Computed values

When P on Se's site in wurtzite CdSe (P63mc) is calculated with DD-RSH-CAM, the closest phosphorus–selenium distance, charge state +5 is 2.30 Å, the off-center distance of the P dopant, charge state +5 is 2.31 Å, the closest phosphorus–selenium distance, charge state +3 is 2.31 Å, the off-center distance of the P dopant, charge state +3 is 2.32 Å, the closest phosphorus–selenium distance, charge state +1 is 2.34 Å and the off-center distance of the P dopant, charge state +1 is 0.98 Å.
We ran DD-PBE0 on HSE06 geometries on Pt on Si's site in alpha-quartz SiO2 (P3221) (charge 0, spin 1, about C2 symmetry, nucleus: O with 2 Si at 1.61 to 1.62 Å, 4.22 Å from the atom with the most spin, mean of 2 alike) and found that its isotropic ¹⁷O hyperfine constant A_iso is -0.57 MHz, its electron–nuclear dipolar coupling constant T for ¹⁷O (A∥ = A_iso + 2T) is -1.32 MHz, its eQV_zz/h at the ¹⁷O nucleus is -4.94 MHz and its atomic spin population (Voronoi partitioning) is 0.013 electrons.
When polar orthorhombic (Pca21) Hf0.5Zr0.5O2 with La on 6.25% of the cation sites and compensating vacancies on 1.56% of the O sites ((001) film, in-plane biaxial strain -3%, a single quasi-random Hf15Zr15La2O63 configuration, best (lowest) unconstrained path found for reversing P in 32 f.u.) is calculated with r²SCAN+rVV10, the average volume per cation in the transition-state structure is 32.79 Å^3 and the computed energy gap (at the transition state) is 4.16 eV.
When the decomposition of surface-bound BN(CH3)2 to surface-bound N(CH3)2 and boron adatom on Mo(111) is calculated with harmonic transition-state theory on r²SCAN+rVV10//rev-vdW-DF2 (remark: the same calculation in rev-vdW-DF2 missed its lab check on barriers), the lg(k_fwd/s⁻¹) at 200 °C is 1.9, the lg(k_fwd/s⁻¹) at 300 °C is 3.9 and the lg(k_fwd/s⁻¹) at 400 °C is 5.3.
When a self-supporting film (orientation (110), thickness 0.46 nm) of TiSi2 (#63) (atomic layers: 8, termination: Si on both faces, as-cut spacing to next Si layer: 0.40 Å, temperature: 300 K, transport direction: [001]) is calculated with r²SCAN (remark: not checked against measurements), the width-normalized ballistic conductance at ΔE_F = -0.2 eV is 2.32 G₀/nm, the width-normalized ballistic conductance at ΔE_F = -0.1 eV is 3.32 G₀/nm, the width-normalized ballistic conductance at ΔE_F = +0.1 eV is 4.90 G₀/nm and the width-normalized ballistic conductance at ΔE_F = +0.2 eV is 4.66 G₀/nm.
When the reaction Mo(CO)6 → Mo(CO)5* + CO at a full inhibitor layer of CF3COOH (bound by CF3COOH + OH* → C2O2F3* + H2O; 3.6 per nm²), less one molecule per cell, on amorphous Al2O3 with 7.2×10¹⁴ OH/cm² (supercell area of 1.11 nm²) is calculated with r²SCAN+rVV10 (remark: one patch of a glass that a learned potential made; the slab has a lower form), the Bader charge of the reacting O atom at the transition state is -1.44 e, the Bader charge of the reacting Mo atom at the transition state is 1.42 e and the Bader charge of the reacting C atom at the transition state is 1.14 e.
We ran BEEF-vdW on rescaled rev-vdW-DF2 geometries on the Si-terminated tetragonal MoSi2(112) surface with one Si atom at 2.5 Å depth replaced by Ni (remark: the same calculation in rev-vdW-DF2 missed its lab check on pure metals) and found that its substitutional incorporation energy of Ni from its ferromagnetic elemental solid, with the displaced Si placed in solid Si is 1.19 eV and its solute segregation energy (zero at the corresponding site 4.4 Å deep, negative where this site is more stable) is -0.56 eV.
When adsorbed SiBr4 on a fluorinated monoclinic HfO2 (-111) surface carrying 18.3 F atoms per nm² (coverage 0.76 × 10¹⁴ cm⁻², molecular state) is calculated with HSE06-D3//r²SCAN+rVV10 (remark: not checked against measurements; the surface is metastable, as it has a lower form), the ΔE_ads (negative means binding) is -0.71 eV.
We ran HSE06-D3//r²SCAN+rVV10 on Mo(CO)6 adsorbed on amorphous Si3N4 with 4.3 NH2 and 4.3 NH per nm² (coverage 0.86 per nm², intact) (remark: not checked against measurements; one small patch, and a learned potential made the glass; the surface is metastable, as it has a lower form; at best metastable, as a reacted form is lower in r2SCAN+rVV10) and found that its ΔE_ads (negative means binding) is -0.67 eV.
When W-site Ru at a (110) planar stacking fault (SF) in WSi2 (#139) (1/4[1-11] translation across the fault plane) is calculated with r²SCAN (remark: not checked against measurements), the E_seg at the site nearest the fault plane, negative for binding is -0.138 eV.
We ran harmonic transition-state theory on r²SCAN+rVV10//rev-vdW-DF2 on the reaction Sc(MeCp)3* + H* → Sc(MeCp)2* + MeCpH* on Al/Sc-terminated Al3Sc(111) (MeCpH: 1-methylcyclopentadiene) (remark: the same calculation in rev-vdW-DF2 missed its lab check on barriers; the saddle is only one stage's, and another may be higher; DFT didn't follow the whole path) and found that its log10 of the forward reaction rate per site in s⁻¹ at unit coverages and 200 °C is -1.7, its log10 of the forward reaction rate per site in s⁻¹ at unit coverages and 300 °C is 0.9, its log10 of the forward reaction rate per site in s⁻¹ at unit coverages and 400 °C is 2.7 and its 300 °C reverse rate constant per site at unit coverages, log10(k/s⁻¹) is 2.3.
When the gas-phase reaction Ti(NH2)2(NMe2)2 → Ti(NH2)(NMe2)2 + NH2 is calculated with a collision-limit estimate on PBE0-D3(BJ) (remark: not checked against measurements), the upper-limit estimate of log10(k_∞ / s⁻¹) at T = 200 °C is -20.8, the upper-limit estimate of log10(k_∞ / s⁻¹) at T = 300 °C is -14.0 and the upper-limit estimate of log10(k_∞ / s⁻¹) at T = 400 °C is -9.2.
We ran PBEsol on C at the Rh(111)/TiN(111) coincidence interface with N-terminated TiN (1 solute per 1.00 nm², 16:13 surface unit cell match, twist angle 13.9°, TiN strain -0.4% and -0.4%) (remark: not checked against measurements; an idealized interface, with no sites tried inside the TiN) and found that its E_seg at the most stable segregation site, relative to an interstitial site in bulk Rh (negative if bound) is -0.11 eV.
When gaseous Cu(CH3C(O)CHC(CH2)O)(acac) (acac: acetylacetonate) is calculated with PW6B95-D3(BJ)//ωB97X-D3(BJ) (remark: the singlet is spin-contaminated, so the true gap may be twice this), the singlet–triplet energy difference (singlet minus triplet) is 2.4 kJ/mol.
We ran transition-state theory on r²SCAN+rVV10 on the reaction Ru(chd)(CO)3 → Ru(chd)(CO)2* + CO* (Ru(chd)(CO)3 = tricarbonyl(1,3-cyclohexadiene)ruthenium) at a full inhibitor layer of butanal (bound by butanal → C4H7O* + ½ H2; 3.8 per nm²), less one molecule per cell, on bare Ru(0001) (1.57 nm² cell, gas at 10 Pa) (remark: not checked against measurements; from a constrained structure, not a true saddle; the inhibitors move aside, over an unknown barrier; the rate leaves out the wait in a deeper state, so may be far too fast; the top may be a constrained point on the way into the layer; with estimated vibrations) and found that its log10 of the net turnover frequency in s⁻¹ at 150 °C, neglecting competing reactions is -0.7, its log10 of the net turnover frequency in s⁻¹ at 250 °C, neglecting competing reactions is -1.3 and its log10 of the net turnover frequency in s⁻¹ at 350 °C, neglecting competing reactions is -1.6.
When an In atom (bonded to 5 O; 3.93 Å from the defect) at an O vacancy (charge +2; the missing O was bonded to 2 In and 1 Ga; nearest metals Ga at 1.9 Å, In at 2.2 Å, In at 2.2 Å, In at 3.4 Å and In at 3.8 Å) in amorphous oxide with a metal composition of In:Ga:Zn = 3:1:1 is calculated with LAK on r²SCAN geometries (remark: such values missed their lab check, which had only other elements; a learned potential made the glass; includes a lasting rearrangement of the glass), the ¹¹⁵In quadrupolar coupling constant C_Q is -258 MHz.